Calculated properties

ordered Mn3Ge0.5Sn0.5 (Pm-3)
functional: GGA-PBEsol
electronic density of states near the Fermi level (within about 0.4 eV): 1.470 states/eV per atom
spin polarization around the Fermi energy: 38.72 %
maximum site-projected spin moment: 1.040 μ_B

rock-salt indium phosphide (Fm-3m)
functional: r²SCAN+SOC
electronic density of states near the Fermi level (within about 0.4 eV): 0.453 states/eV per atom

Ta3Te5Se (Cm)
functional: rVV10
electronic density of states near the Fermi level (within about 0.4 eV): 0.419 states/eV per atom
isotropic shear modulus μ (Hill approximation): 23.91 GPa
E_VRH: 60.01 GPa
maximum zone-centre vibrational frequency of the computational cell: 225.3 cm⁻¹
ΔE_mix vs. C2/m TaTe2 and C2/m TaSe2: 0.436 meV per atom
polycrystalline Poisson's ratio ν (Hill average): 0.255

Ag3Cu7 (R-3m)
functional: GGA-PBEsol
electronic density of states near the Fermi level (within about 0.4 eV): 0.290 states/eV per atom